TASK run on O vacancy in the near-interface region of crystalline monoclinic ZrO2(001) on amorphous SiO2, 4.9 Å into the amorphous SiO2 from interface 1, at a site bonded to 2 Si (remark: one site in one model; shallow levels aren't counted) finished: q_stable at EF = E_VBM of monoclinic ZrO2 = 2 e, stable charge state at EF = E_CBM of monoclinic ZrO2 = 0.00 e